Computed values

Crystal, Symmetry, Theory, Electron effective mass [mₑ]
K3Ca(CO3)(PO4), P21/m, r2SCAN, 0.63
C3H4LiN7O, "P-1, No. 2", r2SCAN+rVV10, 2.10
C20H20N4O6S2, "P-1, No. 2", r2SCAN+rVV10, 5.50
Pr4O4(PO4)Cl, "Pmn21, No. 31", r2SCAN, 1.90